DFT results

At the PET-MAD-S 1.6 (machine-learned potential) level, KYF4 (P4/mmm) shows an elastic tensor component C44 of 27.66 GPa, a polycrystalline Poisson's ratio ν (Hill average) of 0.277, a speed of sound (longitudinal, polycrystalline) of 5.691 km/s, an aggregate shear-wave velocity VS of 3.162 km/s and an elastic-constant Debye temperature TD of 423.2 K.